{"formula": "Zn4SSe2Te", "sg": "I-42m", "case": "-3% uniaxial strain along [001]", "xc": "AM05+U", "volume [Å³/atom]": 22.0}
{"formula": "GaCuIrTi", "sg": "No. 216", "xc": "DFT (r2SCAN)", "volume [Å³/atom]": 14.0}